Computed values

r2SCAN gives substitutional gallium on the zinc site (12-fold site) in Zn3Zr3N (Fd-3m) (1 in 12) an electronic DOS in a window of about ±0.4 eV centered on the Fermi energy of 0.597 states/eV per atom.
MS-B86bl predicts that substitutional silicon on the phosphorus site in Ag2SrLi2P2 (R-3m) (1 in 8) has an electronic DOS in a window of about ±0.4 eV centered on the Fermi energy of 0.127 states/eV per atom.
BEEF-vdW gives Sn substituting for Mg in MgZn3Ga2 (Immm) (1 in 6) an electronic DOS in a window of about ±0.4 eV centered on the Fermi energy of 0.305 states/eV per atom.
PBEsol predicts that a neutral Cu vacancy in Ti6CuZn (P4/mmm) (32-atom cell) (remark: doubtful: the average over energy may be far from the value at the Fermi level itself, and can even change the other way) has an electronic DOS in a window of about ±0.4 eV centered on the Fermi energy of 1.388 states/eV per atom.
HSEsol gives ordered Pt2Ge0.5Si0.5 (P4/mmm) an electronic DOS in a window of about ±0.4 eV centered on the Fermi energy of 0.208 states/eV per atom.
r2SCAN gives Zr8Ti (P6/mmm) an electronic DOS in a window of about ±0.4 eV centered on the Fermi energy of 0.990 states/eV per atom.
r2SCAN predicts that a neutral vacant magnesium site in Ga3Y4Mg (P4/mmm) (32-atom cell) has an electronic DOS in a window of about ±0.4 eV centered on the Fermi energy of 0.543 states/eV per atom.
SOGGA predicts that substitutional tin on the iridium site in Ir3Ca5O12 (P-62m) (1 in 6) has an electronic DOS in a window of about ±0.4 eV centered on the Fermi energy of 0.538 states/eV per atom.
HSE06 predicts that neutral antisite cobalt on the zirconium sublattice in In5Co2Zr2Hf2 (P2/m) (33-atom cell) has an electronic DOS in a window of about ±0.4 eV centered on the Fermi energy of 0.365 states/eV per atom, a spin polarisation in the vicinity of the Fermi level of 16.10 %, a cell spin magnetic moment of 7.229 Bohr magnetons and a maximum site-projected spin moment of 2.381 Bohr magnetons.
r2SCAN gives substitutional gold on the silver site (13-fold site) in Cu2Ag (C2/m) (1 in 12) (remark: doubtful: it relaxed to a cell whose proportions differ from the given one's by over 8%) an electronic DOS in a window of about ±0.4 eV centered on the Fermi energy of 0.276 states/eV per atom.
HSE06 predicts that neutral antisite silver on the indium sublattice (4-fold site) in ordered SrAg2In1.5Al0.5 (P-4m2) (30-atom cell) has an electronic DOS in a window of about ±0.4 eV centered on the Fermi energy of 0.423 states/eV per atom.
r²SCAN+SOC gives Al3IrY2 (P6_3/mmc) an electronic DOS in a window of about ±0.4 eV centered on the Fermi energy of 0.499 states/eV per atom.